Calculated properties

Q: What does ωB97M-V//r2SCAN+rVV10 give for the reaction O-H* + Hf(NMe2)4 → O-Hf(NMe2)3* + HNMe2 (Hf(NMe2)4 = tetrakis(dimethylamido)hafnium) at a full inhibitor layer of ethanol (bound by EtOH + OH* → C2H5O* + H2O; 5.9 per nm²), less one molecule per cell, on amorphous HfO2 with 6.7 OH per nm² (1.19 nm² cell) (remark: not checked against measurements; an unconfirmed saddle; one patch of a glass that a learned potential made)?
A: The E_TS − E(separated reactants) is -0.20 eV, the activation barrier from the adsorbed state is 0.77 eV and the increase in TS energy caused by the inhibitor, relative to the uninhibited surface, each at its best site is 1.93 eV.

Task: estimate the r2SCAN+rVV10 result for the reaction Hf(NEtMe)4 → Hf(NEtMe)3* + NEtMe* (Hf(NEtMe)4 = tetrakis(ethylmethylamido)hafnium) at a full inhibitor layer of pyridine (bound by pyridine → C5H4N* + ½ H2; 4.7 per nm²) on Cu (111), bare (simulation cell cross-section 1.48 nm²) (remark: not checked against measurements; a surface atom is drawn up, over an unknown barrier; from a constrained structure, not a true saddle).
Answer: E_TS − E(separated reactants) 3.04 eV, activation barrier from the adsorbed state 3.78 eV and increase in TS energy caused by the inhibitor, relative to the uninhibited surface, each at its best site 4.56 eV

Task: estimate the HSE06-D3(BJ)//r2SCAN+rVV10 result for the reaction [C11H19O2]* + RuO4 → [C11H19O2]O2RuO2* at a full inhibitor layer of 2,2,6,6-tetramethyl-3,5-heptanedione (enol) (bound by Hthd + OH* → C11H19O2* + H2O; 1.4 per nm²) on amorphous SiO₂ surface with an OH density of 4.1 nm⁻² (simulation cell cross-section 1.45 nm²) (remark: not checked against measurements; one patch of a glass that a learned potential made; the reference layer relaxed to a lower form; the slab has a lower form).
Answer: E_TS − E(separated reactants) 0.13 eV, activation barrier from the adsorbed state 0.60 eV and energy change of reaction from isolated reactants to adsorbed products -1.90 eV

Task: estimate the HSE06-D3(BJ)//r2SCAN+rVV10 result for the reaction O-H* + Hf(NMe2)4 → O-Hf(NMe2)3* + HNMe2 (Hf(NMe2)4 = tetrakis(dimethylamido)hafnium) at a full inhibitor layer of butanethiol (bound by BuSH + OH* → C4H9S* + H2O; 2.7 per nm²), less one molecule per cell, on amorphous TiO2 with 4.1 OH per nm² (1.46 nm² cell) (remark: not checked against measurements; from a constrained structure, not a true saddle; one patch of a glass that a learned potential made; the true top may be higher).
Answer: E_TS − E(separated reactants) -1.51 eV, activation barrier from the adsorbed state 0.49 eV and increase in TS energy caused by the inhibitor, relative to the uninhibited surface, each at its best site 0.81 eV